At the DFT (PBE) level, GeSi3O8 (C2/m, #12) (-0.5% biaxial strain in the (001) plane) shows an effective mass of electrons of 0.44 m_e.

At the DFT (PBEsol) level, RhAl2 (P4/mmm, #123) shows an E_f of -0.7 eV per atom.

At the PBE+U level, Ho4Gd2Ni2Al (Immm) shows a unit-cell parameter a of 9.224 angstrom, a b lattice parameter of 9.619 angstrom and a c of 10.05 angstrom.

At the HSE06 hybrid DFT level, MnKRbF4 (I4mm, #107) shows a net magnetization of 0.7 μ_B/atom.